DFT results

According to r2SCAN-D4//ωB97X-D3(BJ), an intermediate of the gas-phase ligand exchange Cu(hfac)(vtms) + AlH3 → CuH(vtms) + AlH2(hfac) (singlet, with both the old and the new bonds; hfac: hexafluoroacetylacetonate, vtms: vinyltrimethylsilane, SiC5H12) (remark: not checked against measurements) has an enthalpy relative to the separated reactants at 298 K of -144.1 kJ/mol.

According to PBE0-D3(BJ), the gas-phase reaction Sn(nBu)Cl3 → SnCl3 + nBu has a bond-breaking enthalpy at 298 K of 266.6 kJ/mol and an entropy of reaction at 298 K and 1 bar of 193 J/(mol K).

According to r2SCAN with half a core hole, an O atom (neighbours Zn at 2.02 Å (which has 5 O), In at 2.09 Å (4 O), In at 2.32 Å (5 O), In at 2.33 Å (5 O); 2.53 Å from the defect) at an O vacancy (charge +2; the missing O was bonded to 1 In, 1 Ga and 1 Zn; nearest metals Zn at 2.1 Å, Ga at 2.4 Å, In at 2.5 Å, In at 3.0 Å and Zn at 3.0 Å) in amorphous indium gallium zinc oxide with an atomic ratio of In:Ga:Zn = 4:2:3 (spectrum broadened by 1 eV, photon energies calibrated using the experimental ZnO peak) (remark: such values missed their lab check; a learned potential made the glass) has an O K-edge XANES onset energy at σ = 0.25 Mb of 530.79 eV, an E_centroid (O K-edge XAS, 528–548 eV) of 538.19 eV, an O K-edge XAS peak position (1st of 4 peaks) of 534.9 eV, a position of the 2nd of 4 oxygen K-edge absorption peaks of 537.0 eV, an energy of the 3rd of 4 peaks in the O K-edge XAS spectrum of 542.1 eV and a position of the 4th of 4 absorption peaks at the O K edge of 546.0 eV.

At the PBEsol on r2SCAN+rVV10 geometries level, a polar o-phase (Pca21) HfO2 (001) film with 6 layers of metal ions and vacuum on both sides (polar axis c, with 1 × (O²⁻ added on the positive face and O²⁻ taken off on the negative face) per 26 Å² cell, faces named by its polarization as cut) (remark: not checked against measurements; the film left that phase as it relaxed, and what it became depends on the search; rough, as the bare film leaves this phase) shows an E(film with charges on its faces) − E(bare film), per charge pair of 0.000 eV.

At the a collision-limit estimate on ωB97M-V//PBE0-D3(BJ) level, the gas-phase reaction W(NtBu)2H2 → W(NtBu)2H + H (remark: not checked against measurements) shows an upper-bound log10 k(p→∞) at 200 °C, with k in s⁻¹ of -20.3, an upper-bound log10 k(p→∞) at 300 °C, with k in s⁻¹ of -13.8 and an upper-bound log10 k(p→∞) at 400 °C, with k in s⁻¹ of -9.2.

According to r2SCAN-D4//ωB97X-D3(BJ), the gas-phase ion-pair formation e⁻ + ZnMe(OtBu) → Zn(OtBu)⁺ + CH3⁻ + e⁻ (remark: not checked against measurements) has a thermodynamic threshold energy at 0 K of 11.15 eV.

At the ωB97X-D3(BJ) level, gaseous AlOF⁻ (doublet, anion of: fluorooxoaluminium) shows a harmonic frequency 1 of 3 (lowest to highest) of 250 1/cm, a harmonic frequency 2 of 3 (lowest to highest) of 651 1/cm and a harmonic frequency 3 of 3 (lowest to highest) of 997 1/cm.

According to transition-state theory on rev-vdW-DF2//r2SCAN+rVV10, MoO2Cl2 adsorbed on a full inhibitor layer of trichloro(propyl)silane (bound by Si(nPr)Cl3 + H* → SiC3H7Cl2* + HCl; 2.6 per nm²) on amorphous Si3N4 film surface with NH2 and NH site densities of 4.3 and 4.3 nm⁻², respectively (at a gas pressure of 10 Pa, in a 1.16 nm² simulation cell) (remark: not checked against measurements; one patch of a glass that a learned potential made; the slab has a lower form; with estimated vibrations) has a log₁₀ of the equilibrium fractional surface coverage of the undissociated molecule at 400 °C, reactions excluded of -10.0.

At the LAK on r2SCAN geometries level, a Zn atom (neighbours O at 1.88, 1.88, 1.95 and 2.03 Å; nearest metal In at 2.96 Å; 3.88 Å from the defect) at interstitial H (charge +1; as a hydroxyl; nearest metals Zn at 2.4 Å, In at 2.6 Å, In at 2.7 Å, Ga at 2.9 Å and In at 3.4 Å) in amorphous InGaZnO4 of low density (5.53 g/cm³) (remark: such values missed their lab check; a learned potential made the glass; includes a lasting rearrangement of the glass) shows a C_Q (e²qQ/h) of ⁶⁷Zn of 24.9 MHz and an EFG asymmetry parameter η of 0.60.

According to HSE06 on r2SCAN geometries, an In atom (neighbours O at 2.06, 2.08, 2.11 and 2.16 Å; nearest metal In at 3.32 Å; 4.98 Å from the defect) at an O vacancy (charge +1; the missing O was bonded to 4 In; nearest metals In at 2.0 Å, In at 2.2 Å, In at 2.3 Å, In at 2.7 Å and In at 3.4 Å) in amorphous In2O3 (remark: not checked against measurements; a learned potential made the glass; it may ionize in a larger cell; this method's Ga and In couplings were 30 to 70% too small in two measured radicals; the isotropic part lacks core polarization; this form is never the stable one in HSE06) has a ¹¹⁵In isotropic hyperfine coupling constant of 141 MHz, a ¹¹⁵In hyperfine coupling tensor principal component (smallest in magnitude) of 138 MHz, an A_mid(¹¹⁵In) (hyperfine principal value of intermediate magnitude) of 139 MHz and an A_max(¹¹⁵In) (hyperfine principal value of largest magnitude) of 146 MHz.

At the r2SCAN ΔSCF on HSE06 geometries level, a Si atom (bonded to 4 O at 1.59 to 1.64 Å; 3.5 Å from the defect's centre; 0.6 Å into the amorphous SiO2 from the interface) at interstitial H (charge +1; 0.4 Å into the orthorhombic Hf0.5Zr0.5O2 from the interface) in a stack of orthorhombic Hf0.5Zr0.5O2(100) on amorphous SiO2 (remark: atoms' shifts narrowly missed their lab check; one small model of the interface; the alloy is an ordered stand-in; the frozen core made Si's shifts 12% too large in test molecules) shows a ΔEB(Si 2p) referenced to the average line position inside the a-SiO2 layer without the defect of -0.46 eV.

According to B2GP-PLYP-D3(BJ)//ωB97X-D3(BJ), the gas-phase dissociative electron attachment e⁻ + GaMe2(hfac) → GaMe(hfac) + CH3⁻ (hfac: hexafluoroacetylacetonato) (remark: not checked against measurements) has a thermodynamic threshold energy at 0 K of 3.05 eV.

At the scalar-relativistic r2SCAN level, an isolated pair of neutral Si and Ga atoms (lowest electronic state found, spin-unrestricted) shows a net number of unpaired spins at a separation of 1.8 Å of 1, a net number of unpaired spins at a separation of 2 Å of 3 and a net number of unpaired spins at a separation of 2.2 Å of 3.

According to GGA-PBEsol, the band of the wag of NH2 bonded to Si (one mode per cell) at the reacting site after the step NH3(g) → NH2* + H* (at the two atoms of one dimer (bare Si and bare Si)) on clean Si(001)-2×1 (2.4 nm² cell) (remark: not checked against measurements; the product may have lower forms) has an IR intensity per cell with the field normal to the surface of 0.1 km/mol.

According to RPBE//rev-vdW-DF2, the Langmuir–Hinshelwood step Al(CH3)3* + MoOCl4* → Al(CH3)3Cl* + MoOCl3* on Mo(321) (remark: this method puts whole depositions too far uphill) has a reaction energy with each species adsorbed separately of -0.22 eV.

According to ωB97M-V//ωB97X-D3(BJ), the gas-phase dissociative ionization e⁻ + Ti(OiPr) → Ti + OiPr⁺ (rearranged) + 2 e⁻ (remark: not checked against measurements; a ground state's spin is unsure) has a thermodynamic threshold energy at 0 K of 9.43 eV.

At the CCSD(T)//ωB97X-D3(BJ) level, the gas-phase dissociative ionization e⁻ + SiPh(OMe) → Si(OMe)⁺ + Ph + 2 e⁻ (remark: not checked against measurements) shows a thermodynamic threshold energy at 0 K of 9.93 eV.

At the rev-vdW-DF2 on r2SCAN+rVV10 geometries level, one HCl molecule on free-standing monolayer h-BN with a triangular nine-atom hole (six B and three N) whose 9 rim atoms each carry one H (remark: r2SCAN+rVV10 missed its lab check on the few such cases measured; Cl comes free of the sheet; one such state, which may not be the lowest) shows an energy relative to the free gas (dissociated) of -0.49 eV.

According to GGA-PBEsol, Cr grain-boundary diffusion in fcc Au along the Σ5 (310)[001] symmetric tilt boundary (remark: the same calculation in r2SCAN missed its lab check) has a migration energy of the Cr–vacancy pair on Au sites along [1-30] of 1.07 eV.

At the GGA-PBEsol level, indium phosphide (No. 216) (uniaxial tension along [100] superimposed on a constant hydrostatic tensile stress of 2 GPa, other stress components relaxed, stress and strain relative to the hydrostatic state) shows a true stress at 30% elongation of 16.5 GPa, a true stress at 32.5% elongation of 16.8 GPa, a true stress at 35% elongation of 16.8 GPa and a true stress at 37.5% elongation of 16.2 GPa.

At the r2SCAN + Boltzmann transport level, Si-terminated fluorite CoSi2(111) under a thin melt-quenched Si3N4 layer (layer of 48 atoms per nm², mean of 2 samples, cut with its top layer 0.77 Å above the next (Co) layer, 147 Å² surface cell) (remark: this method missed its lab check on pure metals; a learned potential made the layer) shows a diffusivity of surface scattering, 1 - p (0 if perfectly specular) of 0.811 and a surface-scattering contribution to the resistivity–thickness product per surface, thick-film limit of 15.30 μΩ cm nm.

According to r2SCAN+rVV10, GaMe3 adsorbed on θ-TaN(0001), with a full layer of NH in the places of the next N (molecular adsorbate, areal density 1.12 nm⁻²) (remark: an idealized termination) has a Q_Bader(adsorbate), net of -0.01 e and an adsorbate-induced work-function shift, Δφ of 0.17 eV.

At the r2SCAN+rVV10 level, Sn(NMe2)4 adsorbed on bare rutile SnO2(110) (molecular adsorbate, areal density 0.78 nm⁻²) shows a d_min(N_ads-Sn_surf) of 2.35 Å, a largest change in tin-nitrogen bond length on adsorption of 0.122 Å, a largest change in carbon-nitrogen bond length on adsorption of 0.044 Å and a largest change in carbon-hydrogen bond length on adsorption of -0.011 Å.

According to HSE06 ΔSCF on r2SCAN geometries, an O atom (of a hydroxyl; neighbours In at 2.11 Å (which has 6 O), In at 2.13 Å (6 O); H at 0.973 Å; 0.97 Å from the defect) at interstitial H (charge +1; as a hydroxyl; nearest metals In at 2.6 Å, In at 2.6 Å, Ga at 2.7 Å, In at 3.1 Å and Zn at 3.2 Å) in amorphous indium gallium zinc oxide with an atomic ratio of In:Ga:Zn = 10:1:1 (remark: a learned potential made the glass; without the cell's charged background, about 0.2 eV higher per unit of positive charge) has an O 1s binding energy relative to the average for oxygen in the defect-free film of 2.15 eV.

At the r2SCAN+SOC level, Ta3B2 (P4/mbm) (remark: not checked against measurements) shows a Sharvin conductance per unit area through the (001) plane of 0.609 ×10¹⁵ S/m², a Sharvin conductance per unit area through the (100) plane of 0.438 ×10¹⁵ S/m², a Sharvin conductance per unit area through the (110) plane of 0.429 ×10¹⁵ S/m², a Sharvin conductance per unit area through the (101) plane of 0.558 ×10¹⁵ S/m², a Sharvin conductance per unit area through the (111) plane of 0.528 ×10¹⁵ S/m² and a direction-averaged specific Sharvin conductance of 0.484 ×10¹⁵ S/m².

According to r2SCAN meta-GGA, a Ga atom (bonded to 4 O at 1.81 to 1.91 Å) (the lower in coupling of 2 such) in a-In-Ga-O (cation ratio In:Ga = 2:1) (pristine structure from quench run 1) (remark: such values missed their lab check; a learned potential made the glass) has a ⁷¹Ga quadrupole coupling constant (C_Q) of 19.3 MHz and an EFG asymmetry parameter η of 0.75.

At the a mean-field microkinetic model on rev-vdW-DF2 (worse than guessing on published processes) level, thermal ALD of Ni2Si on Ni-terminated δ-Ni2Si(100) (axes b < a < c) from Ni(CO)4, then SiH4 (doses: 10 Pa for 2 s then 100 Pa for 10 s, with 5 s purges) (remark: this model missed its lab check; growth from the precursor alone may be false; the model has no sink for the precursor's carbon, so any that stays limits growth; saturation is unsure, as dense layers rebuild the surface; unlimited, CVD-like growth from an endless supply of gas, off the film's composition, with solid C favoured) shows a net Ni GPC at 100 °C of 1900 atoms/nm², a net Si GPC at 100 °C of 3800 atoms/nm², a net Ni GPC at 200 °C of 57000 atoms/nm², a net Si GPC at 200 °C of 110000 atoms/nm², a net Ni GPC at 300 °C of 170000 atoms/nm² and a net Si GPC at 300 °C of 340000 atoms/nm².

According to r2SCAN-D4//ωB97X-D3(BJ), the POBr + O⁺ + 2e⁻ channel in the electron ionization of gas-phase PO2Br (remark: not checked against measurements) has a thermodynamic threshold energy at 0 K of 18.73 eV.

According to DFT-LDA, Al0.75Sc0.25N in the flat-layer P6_3/mmc-type hexagonal structure (planarity imposed), 16.7% of cation sites occupied by Y (film constrained in plane to the (0001) net of the wurtzite phase, equibiaxial strain +2%, alloy modeled by one Al28Sc12Y8N48 SQS) (remark: not checked against measurements) has an energy relative to the wurtzite film of 95.7 meV per formula unit.

According to transition-state theory on rev-vdW-DF2//r2SCAN+rVV10, isopropanol adsorbed on pristine TiN(100) (1.16 nm² periodic slab model) (remark: not checked against measurements; its electronic state is in doubt) has an Arrhenius E_des for intact molecular desorption at 250 °C of 0.71 eV, a common logarithm of k_des in s⁻¹ for the molecularly adsorbed species leaving intact at 150 °C of 8.3, a common logarithm of k_des in s⁻¹ for the molecularly adsorbed species leaving intact at 250 °C of 9.9, a common logarithm of k_des in s⁻¹ for the molecularly adsorbed species leaving intact at 350 °C of 11.0 and a common logarithm of k_des in s⁻¹ for the molecularly adsorbed species leaving intact at 450 °C of 11.7.

According to r2SCAN + Landauer transport, the (33-61)[1-100] symmetrical tilt boundary in hexagonal close-packed ruthenium (remark: this method missed its lab check) has a resistance-area product of 0.338 fΩ m², an average electron reflection coefficient of 33.6 % and a ballistic Landauer conductance per unit area of 0.9920 ×10¹⁵ S/m².

At the RPBE//rev-vdW-DF2 level, AlH2(CH3) on Al/Co-terminated CoAl(110) (remark: the same calculation in rev-vdW-DF2 missed its lab check on binding energies) shows a harmonic ΔG_ads at 200 °C, 10 Pa of -1.90 eV, a harmonic ΔG_ads at 300 °C, 10 Pa of -1.66 eV and a harmonic ΔG_ads at 400 °C, 10 Pa of -1.42 eV.